We ran DFT (PBEsol) on Hf5ZrO6 (space group P-6) and found that its mean density of states in a window of roughly ±0.4 eV centred on E_F is 0.064 states/eV per atom, its polycrystalline shear modulus in the Voigt-Reuss-Hill approximation is 133.5 GPa, its polycrystalline Young's modulus (Hill) is 334.1 GPa, its maximum zone-centre vibrational frequency of the computational cell is 550.2 cm⁻¹, its mixing energy relative to ZrO and HfO in the P6̄2m structure is -3.598 meV per atom and its Poisson's ratio from the Hill-averaged bulk and shear moduli is 0.251.

We ran DFT (r2SCAN) on a neutral hydrogen interstitial defect (Hᵢ) in BaCuSi (space group P4/nmm) (24-atom cell) and found that its mean density of states in a window of roughly ±0.4 eV centred on E_F is 0.500 states/eV per atom.